| Crystal | Space group | Case | Theory | Remark | Result |
|---|---|---|---|---|---|
| gas-phase reaction Al(CH3)ClF → AlClF + CH3 | - | - | RPBE//PBE0-D3(BJ) | not checked against measurements | reaction enthalpy at 298 K 312.8 kJ/mol |
| the reaction Al(CH3)F2* → AlF2* + CH3* on Mo(110) | - | - | r²SCAN+rVV10//rev-vdW-DF2 | the same calculation in rev-vdW-DF2 missed its lab check; no saddle, as the path falls straight to the products | energy of the proposed path's top above the adsorbed reactant 0.02 eV; energy of the proposed path's top relative to the gas-phase reactant -2.13 eV |
| a-InGaZnO (In:Ga:Zn = 5:1:3) | - | Zn atom (with a share of the trapped electrons; neighbours O at 1.97, 1.97 and 2.03 Å; nearest metal In at 2.56 Å; 4.59 Å from the defect) at interstitial H (charge -1; as a hydroxyl; nearest metals Zn at 2.7 Å, In at 2.8 Å, In at 2.8 Å, In at 2.8 Å and Zn at 2.9 Å) | HSE06 ΔSCF on r²SCAN geometries | not checked against measurements; a learned potential made the glass; it may ionize in a larger cell; metals trap two of the electrons, and in HSE06 such forms are almost never as stable as charge +1; includes a lasting rearrangement of the glass; without the cell's charged background, about 0.2 eV higher per unit of positive charge | core-level Zn 2p binding-energy shift (relative to its element's mean in the defect-free film) -0.19 eV |
| wurtzite GaN | P63mc | Sn on Ga's site, charge +1, no free-carrier scattering, 1e20 defects/cm³, 300 K, relaxation-time approximation | PBEsol (partly with r²SCAN force constants) + T-matrix and Boltzmann transport | the same calculation in r2SCAN missed its lab check on dopants that give free carriers; the defect's scattering is probably a little low | phonon frequency (below which 50% of the heat is carried) 2.4 THz; phonon mean free path (below which 50% of the heat is carried) 490 nm |